DFT results

| Crystal | System | Functional | Result |
|---|---|---|---|
| gas-phase reaction MnCp(CO)2(OH2) → MnCp(CO)2 + H2O | - | PBE0-D3(BJ) | R(Mn-O_LG) in the reactant, LG = leaving group 2.122 Å; Σ(Wiberg-Mayer bond orders) to the leaving ligand 0.26; relaxed force constant of the bond that breaks 90 N/m; Σq_Bader over the atoms of the leaving ligand, reactant state 0.06 e; non-ZPE-corrected dissociation energy to fragments in their unrelaxed geometries 100 kJ mol⁻¹ |
| gas-phase reaction Mn(dmae)2 → Mn(dmae) + dmae | dmae: 2-dimethylaminoethoxo | PBE0-D3(BJ) | R(Mn-O_LG) in the reactant, LG = leaving group 1.913 Å; R(Mn-N_LG) in the reactant, LG = leaving group 2.313 Å; Σ(Wiberg-Mayer bond orders) to the leaving ligand 0.63; Σq_Bader over the atoms of the leaving ligand, reactant state -0.70 e; non-ZPE-corrected dissociation energy to fragments in their unrelaxed geometries 443 kJ mol⁻¹ |